compound & space group & system & method & net moment [μB per atom] \\
\hline
PaCl₄ (protactinium tetrachloride) & - & (001) film, approximately 8 Å thick, with I on the outermost Cl sites & HISS & 0.2 \\
Fe₃PdPt₂ & P2/m & (001) face, 19.6 Å thin film & r2SCAN & 1.8 \\